First-principles data

At the revTPSS level, interstitial B in Hf2TaC3 (Pnma) shows a binding energy (BE) of one additional B atom of -2.65 eV, an effective volume of one added boron atom of 7.9 Å3 and a change in total magnetization of the cell upon insertion of one B atom of 0.00 Bohr magnetons.
At the r2SCAN+rVV10 level, La3Ir4Ge4 (Immm) shows a ΔEf of -0.9 eV atom⁻¹.
At the r2SCAN level, CdBeSi2N4 (I-4) shows an elastic shear modulus of 118 GPa and a Young's modulus of 297 GPa.
According to r2SCAN+rVV10, without spin-orbit coupling, averaged at 300 K, over all directions, Mg2ZnAs2 (P3m1) has a mean hole effective mass mh* of 0.42 m₀.
At the r2SCAN level, Sc2Te (Pnma) shows an average volume per atom of 24 A^3/atom.
According to derived from HSE06, and from the study of doping limits (r2SCAN+rVV10, against HSE06's band edges), CaCd3Se4 (P-43m) has an energy span from the hole-doping limit to the electron-doping limit of 2.10 eV.
At the r2SCAN+rVV10 level, Ba3Al2P4 (Pnma) shows a magnetic moment per atom of 0.0 μ_B/atom.
At the LDA level, the (2 0 1) surface plane of Ti2Si (I4/mcm) shows a vacuum work function of 4.0 eV.
According to r2SCAN, the (30-31) surface plane of BaMg2Au3 (P6/mmm) has a vacuum work function of 3.0 eV.
According to r2SCAN, PdHf7Zr8O32 (P1) has a ΔEf of -3.5 eV atom⁻¹.
According to r2SCAN, the (321) surface of MnGa4 (Im-3m) has a vacuum work function of 4.3 eV.
According to r2SCAN, Fe2Si (P-3m1) has an average volume per atom of 11 A^3/atom.
At the r2SCAN level, the (11-20) surface plane of InMo6S8 Chevrel phase shows a vacuum work function of 5.3 eV.
According to HSE06+D3, K4CdAs2 (R-3m) has a ΔEf of -0.5 eV atom⁻¹.
According to r2SCAN, SrMgSi2 (Pnma) has a magnetic moment per atom of 0.0 μ_B/atom.
At the r2SCAN+rVV10 level, the (105) surface of La4Sb3O4 (I4/mmm) shows a vacuum work function of 3.7 eV.
According to r2SCAN, from the Fermi surface, Ir3Al4 (R-3m) has an average unscreened plasma frequency of 5.21 eV.
According to r2SCAN, a dilute Fe solute in NiPdSi2 (Pmc21) has a Fe solution energy E_sol of -0.43 eV, an E_sol(Fe) at the solubility limit of 0.24 eV and a change in supercell volume due to one Fe atom of -1.0 Å3.
At the HSE06 level, In5P3Te3 (Cm) shows an average volume per atom of 30 A^3/atom.
At the r2SCAN, against HSE06's band edges level, Al in an interstitial position in Sr2Ga2O5 (Pbca) shows a trap depth of the deepest defect level, relative to the nearest band edge of 1.75 eV.
At the r2SCAN+rVV10 level, CrAl31Bi16Sb16 (C2) shows a ρ of 5.26 g cm⁻³, an energy above the lowest-energy combination of other phases of 53 meV atom⁻¹, a cohesive energy per atom of 3.29 eV atom⁻¹ and a density of states at the Fermi energy of 0.00 per eV per atom.
At the r2SCAN+rVV10 level, the (0 1 0) surface plane of CoIn3Al8Sb12 (P1) shows a surface energy per unit area of 0.8 J m⁻².
According to r2SCAN, Mn3Al10 (P63/mmc) has a ΔEf of -0.2 eV atom⁻¹.
According to HSE06, BaCr2O4 (Pmmn) has a max. atomic moment of 2.44 Bohr magnetons, a spontaneous magnetization of 0.00 T and an energy gain of the FM state over the most stable alternative spin configuration of -26 meV per magnetic atom.